Cd₂AsCl (space group P3m1), (11-20)-oriented surface, 4.4 Å thick film; PBE+D3; EA 3.62 eV
Ni₃PdSi₄ (space group P2₁/m), (010)-oriented surface, 5.1 Å thick film; PBE; work function φ 4.55 eV